Sc$_2$Pt$_3$Si$_2$ in Pbam, no. 55
functional: r2SCAN meta-GGA
resistivity scaling figure of merit ρ$_0$ × λ: 51.8 10⁻¹⁶ Ω m²
ρλ figure of merit along the optimum axis: 33.4 10⁻¹⁶ Ω m²
ρλ figure of merit along the least favorable axis: 118.8 10⁻¹⁶ Ω m²
current spin polarization (I$_{maj}$ − I$_{min}$)/(I$_{maj}$ + I$_{min}$): 0.00 %